We ran PBEsol on HSE06 geometries on interstitial H (charge -1; 1.3 Å into the amorphous SiO2 from the interface; nearest its centre are H at 0.0 Å, Si at 1.5 Å and H at 2.3 Å) in a stack of SiO2-covered Si(110) (remark: atoms' shifts narrowly missed their lab check; one small model of the interface) and found that its initial-state Si 2p binding energy shift due to the defect, for a single atom 1.5 Å from the defect centre is -0.65 eV, its initial-state O 1s binding energy shift due to the defect, for a single atom 2.8 Å from the defect centre is -0.13 eV, its defect-induced ΔEB(O 1s) (initial state, averaged over 2 atoms 2.9 Å from the defect center, lower of 2 distinct values there) is -0.38 eV, its initial-state O 1s BE shift due to the defect for the atom with the higher of 2 distinct values 2.9 Å from its center is -0.14 eV, its initial-state Si 2p binding energy shift due to the defect, for a single atom 2.9 Å from the defect centre is -0.38 eV and its initial-state Si 2p binding energy shift due to the defect, for a single atom 3.0 Å from the defect centre is -0.36 eV.

When an O vacancy (charge +1; spin moment 1 μB; 4.6 Å into the amorphous SiO2 from the interface; nearest its centre are Si at 2.1 Å, O at 2.7 Å and O at 2.8 Å) in a stack of SiO2-covered 4H-SiC(1-100) is calculated with PBEsol on HSE06 geometries (remark: atoms' shifts narrowly missed their lab check; one small model of the interface; atoms move off their sites), the initial-state Si 2p binding energy shift due to the defect, for a single atom 3.4 Å from the defect centre is 0.19 eV, the initial-state O 1s binding energy shift due to the defect, for a single atom 3.5 Å from the defect centre is 0.15 eV, the initial-state Si 2p binding energy shift due to the defect, for a single atom 3.5 Å from the defect centre is 0.45 eV, the initial-state O 1s binding energy shift due to the defect, for a single atom 3.6 Å from the defect centre is 0.44 eV, the defect-induced chemical shift of the oxygen 1s binding energy (initial state, one atom, lower-valued of 2 environments at 3.7 Å from the defect centre) is 0.24 eV and the initial-state O 1s BE shift due to the defect for the atom with the higher of 2 distinct values 3.7 Å from its center is 0.58 eV.

We ran PBEsol on HSE06 geometries on an N dangling bond (backed by two Si) with Se in place of the N (charge 0; 5.6 Å into the amorphous Si3N4 from the interface; nearest its centre are Se at 0.0 Å, Si at 2.2 Å and Si at 2.2 Å) in a stack of SiO2/Si3N4 (remark: atoms' shifts narrowly missed their lab check; one small model of the interface) and found that its defect-induced chemical shift of the silicon 2p binding energy (initial state, one atom, lower-valued of 2 environments at 2.2 Å from the defect centre) is -0.01 eV, its initial-state Si 2p BE shift due to the defect for the atom with the higher of 2 distinct values 2.2 Å from its center is 0.28 eV, its initial-state N 1s binding energy shift due to the defect, for a single atom 2.6 Å from the defect centre is -0.45 eV, its initial-state N 1s binding energy shift due to the defect, for a single atom 3.0 Å from the defect centre is -0.05 eV, its initial-state N 1s binding energy shift due to the defect, for a single atom 3.1 Å from the defect centre is 0.09 eV and its initial-state Si 2p binding energy shift due to the defect, for a single atom 3.1 Å from the defect centre is 0.15 eV.